Calculated properties

compound  symmetry  case  method  remark  result
Cu3Zn  C2/m  neutral Cu vacancy (site 3 of 3), 32-atom cell  DFT (PBEsol)  -  N(E) within ~0.4 eV of EF 0.279 states/eV per atom
C15 NbCr2  Fd-3m  Pb substituting for Cr, 1 in 16  r2SCAN meta-GGA  -  N(E) within ~0.4 eV of EF 0.904 states/eV per atom
IrCo4  I4/mmm  -  optPBE-vdW  -  N(E) within ~0.4 eV of EF 1.371 states/eV per atom; spin polarization ratio near the Fermi energy -28.47 %; highest spin moment of any atom 1.618 μ_B
NbHfSe2Te2  Cm, No. 8  -  r2SCAN+D3(BJ)  doubtful: the average over energy may be far from the value at the Fermi level itself, and can even change the other way  N(E) within ~0.4 eV of EF 0.481 states/eV per atom
SrSi6  Cmcm, No. 63  silicon-site nickel (site 2 of 3), 1 in 36  r2SCAN meta-GGA  -  N(E) within ~0.4 eV of EF 0.279 states/eV per atom
Ga3NiRh2Hf3  P31m, No. 157  neutral antisite gallium on the hafnium sublattice, 27-atom cell  HSE06 hybrid DFT  -  N(E) within ~0.4 eV of EF 0.379 states/eV per atom
ZrNiCuSi2  I-4m2  -  OFR2  -  N(E) within ~0.4 eV of EF 0.304 states/eV per atom
IrPt4Ni7  P-3m1  Co substituting for Ni (site 1 of 4), 14.3% Co  DFT-LDA  -  N(E) within ~0.4 eV of EF 1.683 states/eV per atom; spin polarization ratio near the Fermi energy -26.93 %; total magnetic moment per cell 3.609 μ_B; highest spin moment of any atom 0.704 μ_B
Cu2AgI4  I-4, No. 82  neutral antisite silver on the copper sublattice (site 1 of 2), 35-atom cell  DFT-LDA  -  N(E) within ~0.4 eV of EF 0.747 states/eV per atom
L12 Pd3Fe  Pm-3m, No. 221  iron-site tungsten, 1 in 8  r2SCAN meta-GGA  -  N(E) within ~0.4 eV of EF 0.713 states/eV per atom; spin polarization ratio near the Fermi energy -42.72 %; total magnetic moment per cell 32.12 μ_B; highest spin moment of any atom 3.656 μ_B
CaAg8Zn4  C2/m  neutral Zn vacancy, 26-atom cell  HSE06 hybrid DFT  -  N(E) within ~0.4 eV of EF 0.281 states/eV per atom
In6YLa  P-6m2, No. 187  neutral vacancy on the indium sublattice (site 1 of 2), 24-atom cell  r2SCAN meta-GGA  -  N(E) within ~0.4 eV of EF 0.441 states/eV per atom
Au5Ba4Ge3  Cm, No. 8  -  WC  -  N(E) within ~0.4 eV of EF 0.394 states/eV per atom
Au5Sb3  Pmm2, No. 25  -  r2SCAN meta-GGA  doubtful  N(E) within ~0.4 eV of EF 0.318 states/eV per atom
Au3Ag2  P4/m  neutral Au vacancy (next to 6 Ag and 6 Au), 30-atom cell  HSE06 hybrid DFT  -  N(E) within ~0.4 eV of EF 0.228 states/eV per atom
In3MgCa2Sr2  R3m, No. 160  -  DFT-LDA  -  N(E) within ~0.4 eV of EF 0.574 states/eV per atom